[hybrid DFT (HSE06)] c-boron nitride, defect pair of a N monovacancy and a Be-for-B substitution, charge -1, spin 1/2, about Cs symmetry, nucleus: B with 3 N at 1.54 to 1.62 Å, 2.67 Å from the atom with the most spin, mean of 2 alike: ¹¹B quadrupolar coupling constant C_Q = -0.54 MHz, η_EFG = 0.54, spin density integrated over the atom's Voronoi cell = 0.100 electrons, N_s↑ − N_s↓ in the atom's PAW sphere = 0.014 electrons, p-orbital spin population in the atom's PAW sphere = 0.042 electrons